Simulation summary

Formula	Space group	Theory	Result
Hf4TiMo	Amm2	r²SCAN	density 11.69 g/cc; mean nearest-neighbour (NN) spacing 2.851 angstrom; unit-cell edge length a 3.336 angstrom; cell length b 4.848 angstrom; unit-cell edge length c 15.07 angstrom; ⟨d⟩ from the Mo site to its 8 NNs 2.831 angstrom
CsMoBr6	R-3m	LAK	total magnetic moment per atom 0.12 Bohr magnetons per atom